* (113) Pt5AgSi surface in P4/mmm: DFT (PBEsol) surface energy σ 1.78 J m⁻²
* SbSe in P-3m1: r2SCAN+D4 theoretical energy gap 0.00 eV
* (111) IrGe32Si31 surface in P-43m: r2SCAN meta-GGA surface energy σ 1.34 J m⁻²
* (201) ScTi3N4 surface in Cmmm, slab: large: the study of adsorption in BEEF-vdW (on RPBE's structures) standard deviation of the hydrogen adsorption energy over the BEEF-vdW ensemble 0.19 eV, standard deviation of the nitrogen adsorption energy over the BEEF-vdW ensemble 0.09 eV, BEEF-vdW error estimate for the adsorption energy of hydrogen relative to that of nitrogen 0.21 eV
* (100) MgTi3N4 surface in I4/mmm: r2SCAN+rVV10 work function 2.78 eV
* K2S3 in Cmc21: r2SCAN+rVV10 bulk modulus 22 GPa
* (111) Nb7Ga24Sb surface in P4/mmm: r2SCAN meta-GGA surface energy σ 0.80 J m⁻²
* Na2UW2O10 in P-1: HSE06 hybrid DFT theoretical smallest direct gap 4.13 eV
* (10-10) Ca3Pd2 surface in R-3: DFT (PBEsol) work function 3.01 eV
* (1-11) BiIn28Ga3O48 surface in P-1: r2SCAN meta-GGA surface energy σ 1.00 J m⁻²
* Au2CdSn in Pm: r2SCAN meta-GGA magnetic moment per atom 0.00 μ_B/atom
* CdZnTe2 in I-42d: HSE06+D3 formation energy per atom -0.50 eV atom⁻¹